Calculated properties

HISS predicts that the Co interstitial in monoclinic hafnium oxide (spin-polarized, total moment 2 μB at charge state +3 and 1 μB at charge state +2) (remark: such values missed their lab check) has a vertical emission energy for radiative capture of an electron by the defect in charge state +3 of 4.30 eV and a vertical photoionization energy for electron emission from charge state +2 of 6.19 eV.
DD-r²SCAN predicts that interstitial Ir in wurtzite GaN (P63mc) (net spin 0 μB at charge +1 and 1 μB at charge 0) (remark: a lower electronic state was found; such values missed their lab check) has a vertical emission energy for radiative capture of an electron by the defect in charge state +1 of 0.42 eV, a vertical photoionization energy for electron emission from charge state 0 of 2.60 eV, a vertical PL energy, valence band hole captured by the defect at q = 0 of 1.09 eV and a vertical optical transition energy for hole ionization at q = +1 of 3.27 eV.
HISS predicts that a substitutional C atom neighboring a substitutional Au atom in silicon (spin-polarized, total moment 1 μB at charge state 0 and 2 μB at charge state -1) (remark: the spin is unsure; such values missed their lab check) has a vertical emission energy for radiative capture of an electron by the defect in charge state 0 of 0.55 eV, a vertical photoionization energy for electron emission from charge state -1 of 0.82 eV, a vertical PL energy, valence band hole captured by the defect at q = -1 of 0.60 eV and a vertical optical transition energy for hole ionization at q = 0 of 0.87 eV.
DD-r²SCAN gives the Pt interstitial in beta-silicon nitride (#176) (spin-polarized, total moment 1 μB at charge state -1 and 0 μB at charge state -2) (remark: one charge is never the lowest (negative U); such values missed their lab check) a vertical emission energy for radiative capture of an electron by the defect in charge state -1 of 1.30 eV, a vertical photoionization energy for electron emission from charge state -2 of 3.17 eV, a vertical PL energy, valence band hole captured by the defect at q = -2 of 3.78 eV and a vertical optical transition energy for hole ionization at q = -1 of 5.65 eV.
HISS predicts that the H interstitial neighboring Si-site Hf in alpha-quartz silica (total spin moment of 1 μB in the 0 charge state and 0 μB in the -1 charge state, with a metastable structure in the 0 charge state) (remark: one charge is never the lowest (negative U); such values missed their lab check) has a vertical emission energy for radiative capture of an electron by the defect in charge state 0 of 0.92 eV, a vertical photoionization energy for electron emission from charge state -1 of 6.58 eV, a vertical PL energy, valence band hole captured by the defect at q = -1 of 2.40 eV and a vertical optical transition energy for hole ionization at q = 0 of 8.06 eV.
DD-r²SCAN gives a vacant C site in 4H-silicon carbide (at the k site of C, total magnetic moment 0 μ_B for q = +2 and 1 μ_B for q = +1) (remark: such values missed their lab check) a vertical emission energy for radiative capture of an electron by the defect in charge state +2 of 1.19 eV, a vertical photoionization energy for electron emission from charge state +1 of 2.38 eV, a vertical PL energy, valence band hole captured by the defect at q = +1 of 1.13 eV and a vertical optical transition energy for hole ionization at q = +2 of 2.31 eV.